Task: estimate the HSE06 result for BaCdH4F8 [F222].
Answer: density 3.810 g/cm³, mean distance to the nearest neighbour 1.331 Å, lattice constant a 5.597 Å, lattice constant b 10.73 Å, lattice constant c 11.78 Å and mean distance from the Ba site to its 8 nearest neighbours 2.673 Å

Task: estimate the r2SCAN result for Ta3Mo5 [Imm2].
Answer: density 12.95 g/cm³, mean distance to the nearest neighbour 2.735 Å, lattice constant a 3.201 Å, lattice constant b 4.517 Å, lattice constant c 18.14 Å and mean distance from the Ta site to its 14 nearest neighbours 2.962 Å

Q: What does HSE06 give for ZrTi2Pt2NiGe3 [Imm2]?
A: The density is 9.174 g/cm³ and the mean distance to the nearest neighbour is 2.496 Å.

Q: What does r2SCAN give for AuHg4 [I4/m]?
A: The density is 13.66 g/cm³, the mean distance to the nearest neighbour is 2.804 Å, the lattice constant c is 5.664 Å and the mean distance from the Hg site to its 12 nearest neighbours is 3.329 Å.

Q: What does PBEsol give for BaCaZr2O6 [Amm2]?
A: The density is 5.285 g/cm³, the mean distance to the nearest neighbour is 2.144 Å, the lattice constant a is 8.256 Å, the lattice constant b is 5.833 Å, the lattice constant c is 5.948 Å and the mean distance from the Ca site to its first shell of neighbours is 2.286 Å.

Task: estimate the HSE06 result for AgCd2AlSe4 [Cm].
Answer: density 5.197 g/cm³, mean distance to the nearest neighbour 2.501 Å, lattice constant a 15.46 Å, lattice constant b 4.183 Å, lattice constant c 7.439 Å and β of the conventional cell 116.2 °

Q: What does r2SCAN give for HfZrTiN3 [Cm]?
A: The density is 8.986 g/cm³ and the mean distance to the nearest neighbour is 2.202 Å.

Q: What does PBEsol give for FeCoNi6 [P4/mmm]?
A: The density is 9.231 g/cm³, the mean distance to the nearest neighbour is 2.452 Å, the lattice constant a is 4.921 Å, the lattice constant c is 3.468 Å and the mean distance from the Co site to its 12 nearest neighbours is 2.453 Å.

Q: What does r2SCAN give for Nb3Mo13 [Amm2]?
A: The density is 9.882 g/cm³, the mean distance to the nearest neighbour is 2.735 Å, the lattice constant a is 8.964 Å, the lattice constant b is 6.357 Å, the lattice constant c is 9.000 Å and the mean distance from the Nb site to its first shell of neighbours is 2.843 Å.

Experimentally, MgF2 (sellaite, P42/mnm) has a density of 3.177 g/cm³ (X-ray).
Q: What does r2SCAN give for MgF2 [Cmce]?
A: The density is 2.910 g/cm³, the mean distance to the nearest neighbour is 1.990 Å, the lattice constant a is 3.074 Å, the lattice constant b is 5.279 Å, the lattice constant c is 8.763 Å and the mean distance from the Mg site to its 7 nearest neighbours is 2.146 Å.

Task: estimate the r2SCAN result for CsKNa2Cd4P4 [I4mm].
Answer: density 4.124 g/cm³, mean distance to the nearest neighbour 2.902 Å, lattice constant a 6.201 Å, lattice constant c 16.58 Å and mean distance from the Cd site to its 4 nearest neighbours 2.723 Å

Task: estimate the r2SCAN result for Au2CuIn [P4/mmm].
Answer: density 13.91 g/cm³, mean distance to the nearest neighbour 2.754 Å, lattice constant a 3.198 Å, lattice constant c 6.679 Å and shortest distance from Au to another atom 2.692 Å

Q: What does r2SCAN give for In3Y4Fe2 [P2/m]?
A: The density is 6.313 g/cm³, the mean distance to the nearest neighbour is 2.782 Å, the lattice constant a is 7.367 Å, the lattice constant b is 3.686 Å, the lattice constant c is 8.235 Å and the β of the conventional cell is 107.2 °.

Q: What does HSE06 give for SnCl2F [I4/mmm]?
A: The density is 2.892 g/cm³, the mean distance to the nearest neighbour is 2.258 Å, the lattice constant a is 7.438 Å, the lattice constant c is 8.660 Å and the mean distance from the Sn site to its 2 nearest neighbours is 2.165 Å.

Task: estimate the r2SCAN result for SrHfSe3 [Amm2].
Answer: density 5.878 g/cm³, mean distance to the nearest neighbour 2.679 Å, lattice constant a 5.197 Å, lattice constant b 7.277 Å, lattice constant c 7.515 Å and mean distance from the Sr site to its 12 nearest neighbours 3.713 Å

Task: estimate the PBEsol result for Ti2MnFeNi2Al2 [P-4m2].
Answer: density 6.438 g/cm³, mean distance to the nearest neighbour 2.510 Å, lattice constant a 4.099 Å, lattice constant c 5.801 Å and mean distance from the Ni site to its 8 nearest neighbours 2.511 Å

When VOCl2 (orthorhombic, Immm) is measured, the density is 2.99 g/cm³ (X-ray density).
Q: What does r²SCAN+rVV10 give for VOCl2 [C2/m]?
A: The density is 3.155 g/cm³, the mean distance to the nearest neighbour is 2.088 Å, the lattice constant a is 12.22 Å, the lattice constant b is 3.580 Å, the lattice constant c is 3.457 Å and the β of the conventional cell is 106.4 °.

Measurements on UAsSe (P4/nmm) find a density of 9.831 g/cm³ (PbFCl type, X-ray diffraction) and a = 3.981, c = 8.371 Å (PbFCl type, X-ray diffraction).
Q: What does PBEsol give for UAsSe [P4/nmm]?
A: The density is 10.40 g/cm³, the mean distance to the nearest neighbour is 2.828 Å, the lattice constant a is 3.918 Å, the lattice constant c is 8.153 Å and the mean distance from the As site to its 8 nearest neighbours is 2.878 Å.

Q: What does HSE06+D3 give for C10H12N2O8Se2 [P-1]?
A: The density is 1.968 g/cm³, the mean distance to the nearest neighbour is 1.222 Å, the lattice constant a is 6.894 Å, the lattice constant b is 7.203 Å, the lattice constant c is 8.166 Å and the mean distance from the Se site to its 3 nearest neighbours is 1.615 Å.

Q: What does r²SCAN+rVV10 give for Ge3Sn2C3 [P-6m2]?
A: The density is 4.802 g/cm³, the mean distance to the nearest neighbour is 2.168 Å, the lattice constant a is 3.752 Å, the lattice constant c is 13.93 Å and the mean distance from the Sn site to its 3 nearest neighbours is 2.166 Å.

Task: estimate the r2SCAN result for Mg2Al [Cmcm].
Answer: density 2.096 g/cm³, mean distance to the nearest neighbour 2.931 Å, lattice constant a 9.196 Å, lattice constant b 5.191 Å, lattice constant c 5.020 Å and shortest distance from Al to another atom 2.931 Å

Q: What does PBEsol give for ErAgIn [P-62m]?
A: The density is 9.345 g/cm³ and the mean distance to the nearest neighbour is 2.937 Å.

Task: estimate the r2SCAN result for InGaBi2 [P-4m2].
Answer: density 7.093 g/cm³, mean distance to the nearest neighbour 2.810 Å, lattice constant a 4.630 Å, lattice constant c 6.580 Å and mean distance from the Bi site to its 4 nearest neighbours 2.841 Å

Experiment gives MnTiF6 (VF3 type, R-3c) a density of 3.09 g/cm³ (powder, X-ray density).
Task: estimate the PBEsol result for MnTiF6 [P-1].
Answer: density 3.095 g/cm³, mean distance to the nearest neighbour 1.900 Å, lattice constant a 5.425 Å, lattice constant b 5.426 Å, lattice constant c 5.531 Å and mean distance from the Ti site to its 6 nearest neighbours 1.876 Å

Task: estimate the PBEsol result for PuRhIn [P-62m] (remark: not the ground state).
Answer: density 12.41 g/cm³, mean distance to the nearest neighbour 2.818 Å, lattice constant a 7.345 Å, lattice constant c 3.968 Å and mean distance from the In site to its 12 nearest neighbours 3.082 Å

Task: estimate the r2SCAN result for Mg4Pt2GaSn [P-6m2].
Answer: density 7.530 g/cm³, mean distance to the nearest neighbour 2.677 Å, lattice constant a 4.490 Å, lattice constant c 8.534 Å and mean distance from the Sn site to its 3 nearest neighbours 2.593 Å

Task: estimate the PBEsol result for Ag6O2ClBr [Cmmm].
Answer: density 7.581 g/cm³, mean distance to the nearest neighbour 2.364 Å, lattice constant a 8.782 Å, lattice constant b 8.857 Å, lattice constant c 4.475 Å and mean distance from the Ag site to its 2 nearest neighbours 2.239 Å

Task: estimate the PBEsol result for PdNi12Ag3 [P4/mmm].
Answer: density 9.961 g/cm³, mean distance to the nearest neighbour 2.545 Å, lattice constant a 3.617 Å, lattice constant c 14.45 Å and mean distance from the Pd site to its 12 nearest neighbours 2.536 Å

Q: What does PBEsol give for Ta4IrRhCo2 [Amm2]?
A: The density is 15.85 g/cm³, the mean distance to the nearest neighbour is 2.640 Å, the lattice constant a is 4.410 Å, the lattice constant b is 2.825 Å, the lattice constant c is 19.13 Å and the mean distance from the Ta site to its first shell of neighbours is 2.811 Å.

Task: estimate the r²SCAN+rVV10 result for Ge5S2Se8 [C2/m].
Answer: density 5.230 g/cm³, mean distance to the nearest neighbour 2.494 Å, lattice constant a 13.74 Å, lattice constant b 3.565 Å, lattice constant c 13.73 Å and β of the conventional cell 90.51 °

Measurements on PdTe (kotulskite, nickeline type, P63/mmc) find a density of 9.18 g/cm³.
Task: estimate the r2SCAN result for PdTe [P63mc].
Answer: density 7.390 g/cm³, mean distance to the nearest neighbour 2.594 Å, lattice constant a 3.967 Å, lattice constant c 7.715 Å and shortest distance from Pd to another atom 2.594 Å

Task: estimate the PBEsol result for HfNbO4 [Pc].
Answer: density 8.744 g/cm³, mean distance to the nearest neighbour 2.052 Å, lattice constant a 4.999 Å, lattice constant b 4.944 Å, lattice constant c 5.155 Å and β of the conventional cell 90.45 °